{"formula": "In4PN2Sb", "sg": "P-4m2", "xc": "HSE06", "wavenumber of the lowest-lying optical phonon at the Brillouin zone centre (negative if imaginary) [cm^-1]": 36.94}
{"formula": "YCuGeS4", "sg": "I-4", "xc": "HSE06", "computed minimum vertical band gap [eV]": 2.084}
{"formula": "AlTa2Zr3", "sg": "Cmmm", "xc": "MS-PBEl", "V/N [Å³/atom]": 20.0}
{"formula": "In2Ga2AlAs5", "sg": "I-4m2", "xc": "r2SCANh+SOC", "computed minimum vertical band gap [eV]": 1.151}